DFT results

- N adatom on Ru(0001) precovered with 9.8 CO per nm², slab area 1.02 × 10⁻¹⁴ cm² per cell: rev-vdW-DF2 shortest N–Ru bond length between adsorbate and surface 1.91 angstrom
- dimolybdenum carbide [Pbcn, no. 60], Na_i: PBEsol on r²SCAN geometries (remark: not checked against measurements) dissolution energy of Na, referenced to bulk Na 6.70 eV
- hexagonal La2O3 [P-3m1], Hf on La's site next to N on O's site, charge -2, on the O site with 4 La at 2.37 to 2.45 Å, atom: Hf with 1 N at 2.02 Å and 4 O at 2.07 to 2.23 Å, part of the defect: HSE06 ΔSCF on r²SCAN geometries (remark: such values missed their lab check, which had only other elements; the frozen core may make Hf's shifts 10 to 20% too large) ΔE_B(Hf 4f) relative to Hf_La (q = +1) -1.43 eV
- zero-bias junction of w-Al0.67Sc0.33N(0001) with Ti-terminated TiN(111) on both sides, 8 cation planes thick, ordered alloy with zigzag chains of the rarer cation, rock-salt TiN strained to fit the film, single domain, with Mg in place of all the outermost cations at its top interface, polarized away from the top interface: LDA on r²SCAN+rVV10 geometries (remark: the same calculation in HSE06 missed its lab check; the electrode is strained by up to 5.6%) Schottky barrier for electrons Φ_Bn (P away from the contact) 1.32 eV, Φ_n (P pointing toward the interface) 1.39 eV, Schottky barrier for holes Φ_Bp (P away from the contact) 1.47 eV, Φ_p (P pointing toward the interface) 1.40 eV
- F⁻ attack on a GeH2(SiH3)-SiH3 cluster representing SiGe with Ge–Si bond rupture in aqueous medium, 4 extra explicit H2O, [etchant] = 1 M, direct route, no adduct: ωB97M-V/SMD//B3LYP-D4 (remark: this method missed its lab check; the change with temperature is unreliable; ωB97M-V's barriers for Ge and SiGe are far above those from measured etch rates) free energy of activation ΔG_act (80 °C, max. rise from reactants or any prior minimum) 176.6 kJ mol⁻¹, base-10 logarithm of the per-bond Eyring rate in s⁻¹ at 80 °C and an etchant concentration of 1 mol L⁻¹ -13.2
- h-boron nitride, V_N-Be_B associate, at the measured lattice, charge +1, spin 1/2, about Cs symmetry, nucleus: Be with 3 N at 1.56 to 1.92 Å, part of the defect, 3.0 Å from the atom with the most spin: DD-PBE0 on HSE06 geometries (remark: this charge is never the stable one; the sign means little, as η is near 1) e²qQ/h (⁹Be) -2.31 MHz
- Zn4SeS3 [P-43m], Si on S's site, an ordered alloy: r2SCAN meta-GGA (remark: the spin is unsure) unpaired electron count at charge +4 0.0, unpaired electron count at charge +2 0.0, unpaired electron count at charge 0 2, unpaired electron count at charge -1 1, unpaired electron count at charge -2 0.0, Si local moment for q = 0 (PAW sphere) 0.39 μ_B
- ordered Mg0.5Zn0.5O [Pmc21, no. 26], Al_Mg, ordered alloy, at the chemical-potential limit that minimizes the defect formation energy, μ_Al = -3.57 eV and μ_Mg = -2.66 eV referenced to the elements: r²SCAN with HSE06 band edges (remark: the host itself is unstable; the chemical potentials are unsure; not checked against measurements) charge-state +1 formation energy (E_F at the VB maximum) -3.09 eV, ΔH_f (E_F = E_VBM + E_g/2) -1.16 eV